Computed values

Q: What does DFT (r2SCAN) give for skutterudite IrP$_{3}$?
A: The valence-band separation E$_{v1}$ − E$_{v2}$ is 1.67 eV.

Q: What does DFT (r2SCAN) give for rhombohedral Cu1 Ir1 S2 (R$\bar{3}$m, No. 166)?
A: The valence-band separation E$_{v1}$ − E$_{v2}$ is 0.18 eV.

Q: What does r²SCAN+rVV10 give for trigonal Cl6 Ga1 K1 Tl2 (P$\bar{3}$m1, No. 164)?
A: The valence-band separation E$_{v1}$ − E$_{v2}$ is 0.04 eV.

Task: estimate the DFT (r2SCAN) result for Cs4CdU3O12 (Im-3m).
Answer: valence-band separation E$_{v1}$ − E$_{v2}$ 0.00 eV

Q: What does r²SCAN+rVV10 give for triclinic C$_{14}$H$_{14}$F$_{3}$NO$_{3}$ (P$\bar{1}$, No. 2)?
A: The valence-band separation E$_{v1}$ − E$_{v2}$ is 0.13 eV.

Task: estimate the r²SCAN+rVV10 result for monoclinic Cd1 Rb1 Se2 Tl1 (C2/m, No. 12).
Answer: valence-band separation E$_{v1}$ − E$_{v2}$ 0.40 eV

Task: estimate the DFT (r2SCAN) result for NaTlSrF6 (P-31c).
Answer: valence-band separation E$_{v1}$ − E$_{v2}$ 0.00 eV

Q: What does r²SCAN+rVV10 give for rhombohedral Cl8 Ga2 Li1 Rb1 (R$\bar{3}$, No. 148)?
A: The valence-band separation E$_{v1}$ − E$_{v2}$ is 0.00 eV.

Q: What does r²SCAN+rVV10 give for monoclinic C$_{7}$H$_{4}$FO$_{5}$PZn$_{2}$ (P2$_{1}$/c, No. 14)?
A: The valence-band separation E$_{v1}$ − E$_{v2}$ is 0.00 eV.

Task: estimate the r²SCAN+rVV10 result for orthorhombic C$_{5}$H$_{6}$O$_{2}$ (P2$_{1}$2$_{1}$2$_{1}$, No. 19).
Answer: valence-band separation E$_{v1}$ − E$_{v2}$ 0.00 eV

Task: estimate the r²SCAN+rVV10 result for monoclinic Cs2 Hf1 Pm2 Te6 (C2/m, No. 12).
Answer: valence-band separation E$_{v1}$ − E$_{v2}$ 0.00 eV

Task: estimate the r²SCAN+rVV10 result for triclinic C$_{24}$H$_{30}$N$_{8}$O$_{6}$S$_{2}$ (P$\bar{1}$, No. 2).
Answer: valence-band separation E$_{v1}$ − E$_{v2}$ 0.27 eV

Task: estimate the DFT (r2SCAN) result for LiAlO2 (I41/amd).
Answer: valence-band separation E$_{v1}$ − E$_{v2}$ 0.00 eV

Q: What does DFT (r2SCAN) give for NaLiSi2O5·2H2O (C2/c)?
A: The valence-band separation E$_{v1}$ − E$_{v2}$ is 0.03 eV.

Q: What does DFT (r2SCAN) give for orthorhombic Ag1 Nb3 O8 (Ibam, No. 72)?
A: The valence-band separation E$_{v1}$ − E$_{v2}$ is 0.03 eV.

Q: What does DFT (r2SCAN) give for BaPr2PdO5 (P4/mbm)?
A: The valence-band separation E$_{v1}$ − E$_{v2}$ is 0.00 eV.

Task: estimate the r²SCAN+rVV10 result for K2TlInCl6 (R3).
Answer: valence-band separation E$_{v1}$ − E$_{v2}$ 0.91 eV

Task: estimate the DFT (r2SCAN) result for monoclinic In1 O6 Sr2 Ta1 (C2/m, No. 12).
Answer: valence-band separation E$_{v1}$ − E$_{v2}$ 0.00 eV

Q: What does DFT (r2SCAN) give for KGe2N3 (Cmc21)?
A: The valence-band separation E$_{v1}$ − E$_{v2}$ is 0.35 eV.

Task: estimate the DFT (r2SCAN) result for C-type La$_{2}$O$_{3}$.
Answer: valence-band separation E$_{v1}$ − E$_{v2}$ 0.06 eV

Task: estimate the r²SCAN+rVV10 result for SnTe2 (I-42d).
Answer: valence-band separation E$_{v1}$ − E$_{v2}$ 0.07 eV

Task: estimate the r²SCAN+rVV10 result for cubic Bi1 K2 Rb1 Se3 (P2$_{1}$3, No. 198).
Answer: valence-band separation E$_{v1}$ − E$_{v2}$ 0.00 eV

Task: estimate the r²SCAN+rVV10 result for Tl3IBr2 (Immm).
Answer: valence-band separation E$_{v1}$ − E$_{v2}$ 0.59 eV

Task: estimate the DFT (r2SCAN) result for Y2HgOsO8 (Cmmm).
Answer: valence-band separation E$_{v1}$ − E$_{v2}$ 0.49 eV